Formula & Case & Functional & Remark & Result \\
\hline
MoO2Br2* + AlH2* → AlH2Br* + MoO2Br* on Mo(110) & - & optB88-vdW//rev-vdW-DF2 & this method puts whole depositions too far uphill & reaction energy at infinite separation of the adsorbed species 0.15 eV \\
the reaction Ir(acac)(CO)2* → Ir(CH3C(O)CC(CH3)O)(CO)2* + H* on Ir(111) & acac: acetylacetonate & r2SCAN+rVV10//rev-vdW-DF2 & this method puts whole depositions too far uphill & reaction energy at infinite separation of the adsorbed species -0.32 eV \\
otherwise H-passivated 4H-SiC(000-1) surface with bilayer-high steps & reaction CH3* + H* → CH2* + H2(g) (elimination from an adsorbed fragment; the group's H leaves with the other site's H, and its C atom bonds to that site) at two neighbouring atoms of a step's edge (Si-CH3 and Si-H), 2.62 nm² cell & r2SCAN+rVV10 & not checked against measurements & ΔE_rxn (separated products) 2.76 eV; E_rxn, adsorbed final state, no desorption 2.71 eV; desorption energy E_des (gaseous product) 0.05 eV \\
breakdown of Ru(C2H5)(CO) already adsorbed on ruthenium (10-11) into Ru(CO)* and C2H5* & - & optB88-vdW//rev-vdW-DF2 & this method puts whole depositions too far uphill & reaction energy at infinite separation of the adsorbed species -0.10 eV \\
reaction Al(CH3CH(CH2)CH3)(Cp)* → Al(CH3CH(CH2)CH3)* + (Cp)* on Al-terminated RuAl(100) & - & optB88-vdW//rev-vdW-DF2 & this method puts whole depositions too far uphill & reaction energy at infinite separation of the adsorbed species 0.39 eV \\
SiCl2N(CH3)2(ads) → N(CH3)2(ads) + SiCl2(ads) on mixed-terminated (Co/Si) CoSi(100) & - & RPBE//rev-vdW-DF2 & not checked against measurements & reaction energy at infinite separation of the adsorbed species 0.43 eV \\
WOI* → WI* + O* on W(110) & - & optB88-vdW//rev-vdW-DF2 & this method puts whole depositions too far uphill; a pose with a barely broken bond is lower & reaction energy at infinite separation of the adsorbed species 0.25 eV \\
reaction SiOH* → OH* + Si* on Ru/Si-terminated CsCl-type RuSi(110) & - & rev-vdW-DF2 & not checked against measurements & reaction energy at infinite separation of the adsorbed species 1.07 eV \\
Cu2O(100) with 5.6 bridging OH per nm² (a model of copper's native oxide) & reaction Ru(cymene)(chd) → Ru(cymene)* + chd (with one of the surface's OH pulled off it and onto the Ru in the product's settled form; Ru(cymene)(chd) = (1,3-cyclohexadiene)(p-cymene)ruthenium), 1.43 nm² cell & HSE06-D3(BJ)//r2SCAN+rVV10 & not checked against measurements; its electronic state is in doubt & overall reaction energy, separated reactants to separated products 1.16 eV; desorption energy E_des of the gas-phase product 0.88 eV \\
the reaction cyclo[CH2CH2CHCHCH]* → CpH* + H* on Si-terminated MnP-type RhSi(011) (axes b < a < c) & - & RPBE//rev-vdW-DF2 & not checked against measurements & reaction energy at infinite separation of the adsorbed species 0.01 eV \\
conversion of adsorbed Hf(NH)Cl3 to adsorbed Hf(HCl)NCl2 on the Hf/N-terminated HfN(100) surface & - & rev-vdW-DF2 & this method puts whole depositions too far uphill & reaction energy at infinite separation of the adsorbed species 3.13 eV \\
the reaction Al(CH3CH(CH2)CH3)3Cl* → Al(CH3CH(CH2)CH3)2Cl* + CH3CH(CH2)CH3* on Al/Co-terminated CoAl(110) & - & optB88-vdW//rev-vdW-DF2 & this method puts whole depositions too far uphill & reaction energy at infinite separation of the adsorbed species -0.83 eV \\
the reaction CH2OH* → HCHO* + H* on Rh(111) & - & optB88-vdW//rev-vdW-DF2 & not checked against measurements & reaction energy at infinite separation of the adsorbed species -0.18 eV \\
the reaction IrH* → Ir* + H* on Si-terminated IrSi(011) (axes b < a < c) & - & RPBE//rev-vdW-DF2 & this method puts whole depositions too far uphill & reaction energy at infinite separation of the adsorbed species 0.25 eV \\
amorphous Al2O3 with 7.2 OH/nm² & reaction O-[C4H12NSi]* + AlMe2(OiPr) → O-AlMe(OiPr)* + [C4H12NSi]Me (AlMe2(OiPr) = isopropoxodimethylaluminium) at a full inhibitor layer of bis(dimethylamino)dimethylsilane (bound by SiMe2(NMe2)2 + H* → SiC4H12N* + C2H7N; 1.8 per nm²), less one molecule per cell,, 1.11 nm² cell & optB88-vdW//r2SCAN+rVV10 & not checked against measurements; one patch of a glass that a learned potential made; other bonds change too; the slab has a lower form & energy of the adsorbed products relative to the separated reactants -2.03 eV; overall reaction energy, separated reactants to separated products -0.77 eV \\
reaction Ta(Cp)* → Ta(cyclo[CCHCHCHCH])* + H* on N-terminated ε-TaN(10-11) & - & optB88-vdW//rev-vdW-DF2 & this method puts whole depositions too far uphill & reaction energy at infinite separation of the adsorbed species -0.40 eV \\
the reaction CF2C(O)CC(CF)O* → CF2C(O)CCO* + CF* on Cu(111) & - & r2SCAN+rVV10//rev-vdW-DF2 & not checked against measurements & reaction energy at infinite separation of the adsorbed species 0.10 eV \\
amorphous InGaZnO4 with 6.9 OH/nm² & reaction [C4H9S]* + MoO2Cl2 → Cl* + [C4H9S]MoO2Cl at a full inhibitor layer of butanethiol (bound by BuSH + OH* → C4H9S* + H2O; 5.2 per nm²), 1.16 nm² cell & optB88-vdW//r2SCAN+rVV10 & not checked against measurements; one patch of a glass that a learned potential made; the slab has a lower form & energy of the adsorbed products relative to the separated reactants -0.68 eV; overall reaction energy, separated reactants to separated products 0.37 eV \\
non-crystalline MgSiO3 & reaction Mg-O + H2O → Mg-OH + H-O of one molecule with one Mg-O bond, at one 1.97 Å bond picked for a low transition state and for a low product, with the attacked Mg bonded to 4 O, and the leaving O to 1 Si and 2 Mg at angles of 91° and 141° to the bond & rev-vdW-DF2 on r2SCAN+rVV10 geometries & the same calculation in r2SCAN+rVV10 missed its lab check on reaction energies; a learned potential made the glass; other bonds change too; the search is unsure in glasses with a metal; the attacked bond doesn't fully break & energy of the product minus that of the free molecule plus the empty glass -0.83 eV \\
amorphous HfO2 with 6.7 OH per nm² & reaction OH* + BuSH → SBu* + H2O (BuSH = butanethiol), 1.19 nm² cell & r2SCAN+rVV10 & not checked against measurements; one patch of a glass that a learned potential made & energy of the adsorbed products relative to the separated reactants -0.65 eV; overall reaction energy, separated reactants to separated products 0.87 eV; desorption energy E_des of the gas-phase product 1.52 eV \\
the reaction H2* + O* → OH* + H* on Si-terminated hexagonal MoSi2(10-11) & - & r2SCAN+rVV10//rev-vdW-DF2 & not checked against measurements & reaction energy at infinite separation of the adsorbed species -0.75 eV \\
pristine TiN(100) & reaction WCl5 → WCl4* + Cl* at a full inhibitor layer of acetic acid (bound by AcOH → C2H3O2* + ½ H2; 5.6 per nm²), 1.78 nm² cell & r2SCAN+rVV10 & not checked against measurements; a product has no bond to the surface, and might desorb & energy of the adsorbed products relative to the separated reactants 1.09 eV \\
C2H4* dissociation to 2 CH2* on Ni(111) & - & r2SCAN+rVV10//rev-vdW-DF2 & not checked against measurements & reaction energy at infinite separation of the adsorbed species 0.50 eV \\
H-terminated Si(001)-(2×1) & reaction SiH3(g) + H* → SiH4(g) (abstraction by a radical) at a surface Ge atom next to Si, 2.36 nm² cell & rev-vdW-DF2//r2SCAN+rVV10 & not checked against measurements & reaction energy ΔE, separated reactants → separated products -0.86 eV; reaction energy to the adsorbed product state, referenced to the separated reactants, before desorption -1.08 eV; desorption energy E_des (gaseous product) 0.22 eV \\
*SiI3N(C(CH3)(NCH3))(CH3) → *Me-amd + *SiI3 on NiSi(111) (Ni/Si-term.) & Me-amd: N,N'-dimethylacetamidinate & RPBE//rev-vdW-DF2 & not checked against measurements; a lower, chelated state may have been missed & reaction energy at infinite separation of the adsorbed species -2.08 eV \\
amorphous Ta2O5 & reaction Ta-O + NH3 → Ta-NH2 + H-O of one molecule with one Ta-O bond, at one 2.02 Å bond picked as typical, with the attacked Ta bonded to 6 O, and the leaving O to 2 Ta at an angle of 167° to the bond & r2SCAN on r2SCAN+rVV10 geometries & the same calculation in r2SCAN+rVV10 missed its lab check on reaction energies; a learned potential made the glass; other bonds change too; the search is unsure in glasses with a metal; the attacked bond doesn't fully break & energy of the product minus that of the free molecule plus the empty glass 1.10 eV \\
the reaction (EtCp)* → cyclo[C(CHCH3)CHCHCHCH]* + H* on Al/Ni-terminated NiAl(110) & - & rev-vdW-DF2 & not checked against measurements & reaction energy at infinite separation of the adsorbed species 0.20 eV \\
reaction CHC* → CH* + C* on Al/Sc-terminated Al3Sc(111) precovered with 13.8 N per nm² & 1.16 nm² cell & optB88-vdW//rev-vdW-DF2 & not checked against measurements; the surface itself rearranges; the layer rearranges into a lower form than its reference; the layer rearranges into a higher form than its reference, and a lower one may exist; an adsorbed state may be short-lived; an adsorbed atom has sunk below the surface; the layer has a lower arrangement that the search missed; the layer is metastable & reaction energy at infinite separation of the adsorbed species 0.34 eV \\
tetragonal SrTiO3(001) exposing a bare TiO2 surface plane & etch step HCl(g) → Cl (on 1 Ti) + H (on 1 O) (HCl splitting its H-Cl bond, starting over Ti and O), 1.21 nm² cell & r2SCAN+rVV10 & not checked against measurements & energy of the product relative to the separated reactants -1.87 eV \\
Mo(N(CH3)2)(NH3)* dissociation to Mo(NH3)* + N(CH3)2* on β-Mo2N(001) (Mo/N-terminated) & - & optB88-vdW//rev-vdW-DF2 & this method puts whole depositions too far uphill & reaction energy at infinite separation of the adsorbed species 0.52 eV \\
amorphous SiO2 with 4.1 OH/nm² & reaction O-H* + (O)2Hf(NEtMe)2* → (O)3Hf(NEtMe)* + HNEtMe (later ligand exchange; following O-H* + Hf(NEtMe)4 → O-Hf(NEtMe)3* + HNEtMe and then O-H* + O-Hf(NEtMe)3* → (O)2Hf(NEtMe)2* + HNEtMe; the grafted Hf is bonded to two O of the surface), 1.45 nm² cell & ωB97M-V//r2SCAN+rVV10 & not checked against measurements; may be largely strain; one patch of a glass that a learned potential made & ΔE_rxn (separated products) 0.24 eV; E_rxn, adsorbed final state, no desorption -0.91 eV; desorption energy E_des (gaseous product) 1.15 eV \\
otherwise hydrogen-covered GaN (0001) face with a single In atom incorporated at the closest equivalent outermost-layer site not directly bonded to the reaction center & reaction CH3* + H* → CH4(g) (recombinative desorption) at two neighbouring top atoms (Ga-CH3 and Ga-H), H on three top atoms in four, 1.05 nm² cell & rev-vdW-DF2//r2SCAN+rVV10 & not checked against measurements & ΔE_rxn (separated products) 1.92 eV; E_rxn, adsorbed final state, no desorption 1.73 eV; desorption energy E_des (gaseous product) 0.19 eV \\